According to WC, the (11-20) face of rhombohedral LiN3 [R-3m] (8.1 Å thick layer) has an E_vac − E_VBM of 6.0 eV. At the r²SCAN level, cubic LiSr4Bi3O12 [Im-3m] shows an E_f of -2.0 eV atom⁻¹.